DFT results

Crystal; Space group; System; Method; Remark; Result; lab value
rhombohedral LaZn3AlTi3O12; R-3; -; HSE06; -; static ε_r 97.1; -
cubic CsK2P; Fm-3m; (331) slab; r2SCAN+rVV10; perhaps lowered by a distortion; surface formation energy 0.32 J m⁻²; -
orthorhombic BaCeO3; Pnma; (100) slab; r2SCAN; -; surface formation energy 0.91 J m⁻²; -
rhombohedral MgNi3O7; R-3; -; r2SCAN+U; -; atomic volume 10.2 Å³ per atom; -
CoNi3Si8; Pm-3m; spin-orbit: if heavy; r2SCAN; -; r2SCAN resistivity of a square wire of width 8 nm at room temperature, including any spin-orbit correction 27.9 uOhm cm; -
Sc5N4; R-3m; -; phonons alone in r2SCAN, at 300 K; -; "electron mean free path λ at room temperature (r2SCAN, with any SOC correction) 10.3 nm; electron-phonon resistivity ρ_e-ph at room temperature 36.97 uOhm cm"; -
tetragonal NH4AlGeO4; I-4; -; r2SCAN, averaged at 300 K, over all directions; -; ⟨m_h*⟩ 3.91 mₑ; -
cubic MgHf4S8; F-43m; -; r2SCAN+rVV10; -; polarization-dependent reflectance difference (555 nm) 0 points; -
rhombohedral NaCuS; R3m; (01-18) slab; r2SCAN+rVV10; may be polar; surface formation energy 0.41 J m⁻²; -
hexagonal NaNbTe2; P6_3/mmc; -; r2SCAN+rVV10; -; atomic volume 25.1 Å³ per atom; -
tetragonal V5MoSi2; P-4m2; -; r2SCAN; the magnetic order is undecided; magnetic moment per atom 0.08 μB/atom; -
tetragonal MgCdS2; I-42d; -; r2SCAN; -; magnetic moment per atom 0.00 μB/atom; -
TaVO4; I41/a; -; r2SCAN+U; -; atomic volume 11.1 Å³ per atom; -
tetragonal SnGeSbP; P4mm; -; r2SCAN; -; "width of the energy window where the principal components of Re ε differ in sign 0.31 eV; chroma C* 2; L* 85; CIE a* -1; b* value -2; lowest of the three principal plasma energies 3.89 eV"; -
orthorhombic Cd2SbAs; Pca2_1; temperature: 600, carriers: electrons, doping: 19; AMSET, without screening, in r2SCAN with spin-orbit coupling; -; n-type Seebeck coefficient S (10¹⁹ cm⁻³, 600 K, AMSET) -337 μV K⁻¹; -
monoclinic SrIr2O6; C2/m; (11-1) slab; r2SCAN; -; surface formation energy 0.96 J m⁻²; -
monoclinic NaNi3O6; C2/m; temperature: 300; r2SCAN+U; -; "Γ_4ph/Γ_total of heat-carrying phonons at room temperature (r2SCAN+U, BTE) 8.8 %; phonon mean free path at 50% cumulative lattice thermal conductivity at room temperature (BTE, r2SCAN+U) 20.3 nm"; -
cubic Cu3Au3Nb2Se8; P-43m; -; Boltzmann equation in r2SCAN; -; "off-diagonal share of the lattice thermal conductivity at room temperature from r2SCAN Boltzmann transport 17.60 %; anisotropy factor κ_lat(max)/κ_lat(min) at room temperature from the BTE with the r2SCAN meta-GGA 1.00; minimum over directions of the lattice thermal conductivity κ_l at room temperature from r2SCAN Boltzmann transport 0.67 W/(m·K); average phonon linewidth-to-frequency ratio at room temperature from the Boltzmann transport equation with r2SCAN 5.66 %; average κ_L at room temperature (BTE, r2SCAN) 0.67 W/(m·K)"; -
RuP4; C2/c; -; HSE06; -; calculated lowest direct bandgap 1.60 eV; RuP4 (r, CdP4 type, P21/c): band gap 0.38 eV (powder, 300 to 500 K, thermal gap, twice the resistivity activation energy, resistivity vs temperature)
rhombohedral LaAgTi2O6; R32; -; r2SCAN; -; E_form -3.00 eV atom⁻¹; -
hexagonal ScMoC2; P6_3/mmc; (11-28) slab; r2SCAN; -; work function 3.87 eV; -
cubic Ba2AuP; Fm-3m; -; r2SCAN+rVV10; -; "theoretical density 6.97 g/cm3; E_hull (compound itself excluded from the hull) 31 meV per atom; cohesive energy (E_coh) 4.00 eV atom⁻¹"; -
Ba2ZrF8; Pnma; -; r2SCAN+rVV10; -; "theoretical density 5.44 g/cm3; E_hull (compound itself excluded from the hull) -28 meV per atom; cohesive energy (E_coh) 5.86 eV atom⁻¹"; -
monoclinic (NO)(B2F7); P2_1; (101) slab; r2SCAN+rVV10; -; surface formation energy 0.20 J m⁻²; -